TaNb2C3 (P-3m1); PET-OMat-S (machine-learned potential); Hill shear modulus: 165.3 GPa; E_Hill: 417.7 GPa; single-crystal elastic constant C11: 502.6 GPa; single-crystal elastic constant C12: 171.6 GPa; single-crystal elastic constant C13: 207.2 GPa; single-crystal elastic constant C33: 468.7 GPa
Cs2Rb3KBr6 (#65); DFT (r2SCAN); Hill shear modulus: 9.32 GPa; E_Hill: 23.54 GPa; maximum zone-centre phonon frequency ω_max of the modelled cell: 98.40 cm⁻¹; enthalpy of mixing ΔH_mix from the P4/mmm end members CsRbBr2 and RbKBr2: 8.092 meV/atom; Poisson's ratio (Voigt–Reuss–Hill average): 0.264; longitudinal sound velocity v_l (polycrystalline): 2.712 km s⁻¹
Al4As3P (P-43m); GFN1-xTB (tight binding); Hill shear modulus: 30.43 GPa; E_Hill: 79.51 GPa; maximum zone-centre phonon frequency ω_max of the modelled cell: 386.2 cm⁻¹; enthalpy of mixing ΔH_mix from the F-43m end members AlP and AlAs: -20.06 meV/atom; Poisson's ratio (Voigt–Reuss–Hill average): 0.306; empirical Vickers hardness estimate: 4.595 GPa
Ga5AsSb4 (#82); MACE-MPA-0 (machine-learned potential); Hill shear modulus: 26.29 GPa; E_Hill: 66.89 GPa; single-crystal elastic constant C11: 77.86 GPa; single-crystal elastic constant C12: 30.95 GPa; single-crystal elastic constant C13: 38.29 GPa; single-crystal elastic constant C33: 69.88 GPa
In2Al3As5 (#5); PET-MAD-S 1.6 (machine-learned potential); Hill shear modulus: 33.57 GPa; E_Hill: 85.48 GPa; maximum zone-centre phonon frequency ω_max of the modelled cell: 345.4 cm⁻¹
Pb2ZrTiO6 (P4/mmm); DFT (r2SCAN); Hill shear modulus: 94.65 GPa; E_Hill: 242.2 GPa; single-crystal elastic constant C11: 309.1 GPa; single-crystal elastic constant C12: 136.5 GPa; single-crystal elastic constant C13: 107.5 GPa; single-crystal elastic constant C33: 326.5 GPa; vs lab value: PbZr0.5Ti0.5O3 (alloy): shear modulus 30 GPa (ceramic, sample possibly porous)
Ga2In2AsSb3 (Cm); PET-OMat-S (machine-learned potential); Hill shear modulus: 23.25 GPa; E_Hill: 59.06 GPa; maximum zone-centre phonon frequency ω_max of the modelled cell: 214.7 cm⁻¹; Poisson's ratio (Voigt–Reuss–Hill average): 0.270; empirical Vickers hardness estimate: 3.510 GPa; longitudinal sound velocity v_l (polycrystalline): 3.718 km s⁻¹
Tl2PbSnTe4 (#12); PET-OMAD-S (machine-learned potential); Hill shear modulus: 10.49 GPa; E_Hill: 28.77 GPa
titanium orthosilicate (TiSiO4) (#13); SevenNet-0 (machine-learned potential); Hill shear modulus: 83.32 GPa; E_Hill: 220.2 GPa; Poisson's ratio (Voigt–Reuss–Hill average): 0.321
Pt6SiGe2 (P-6); PET-OMat-S (machine-learned potential); Hill shear modulus: 21.96 GPa; E_Hill: 63.28 GPa; maximum zone-centre phonon frequency ω_max of the modelled cell: 349.5 cm⁻¹; Poisson's ratio (Voigt–Reuss–Hill average): 0.441
aluminum (Al); SevenNet-0 (machine-learned potential); Hill shear modulus: 22.22 GPa; E_Hill: 61.06 GPa; single-crystal elastic constant C11: 107.2 GPa; single-crystal elastic constant C12: 67.45 GPa; single-crystal elastic constant C44: 23.96 GPa; Poisson's ratio (Voigt–Reuss–Hill average): 0.374; vs lab value: shear modulus 26.2 GPa (fcc, 99.996 mass% purity), Young's modulus 70.6 GPa (fcc, 293 K), C11 108.2 GPa (fcc), C12 60.7 GPa (fcc, 298 K), C44 28 GPa (single crystal, 300 K), Poisson's ratio 0.34 (pure, soft)
HfZr2N3 (#164); PET-OMAD-S (machine-learned potential); Hill shear modulus: 142.0 GPa; E_Hill: 358.3 GPa; single-crystal elastic constant C11: 428.5 GPa; single-crystal elastic constant C12: 139.2 GPa; single-crystal elastic constant C13: 185.0 GPa; single-crystal elastic constant C33: 381.2 GPa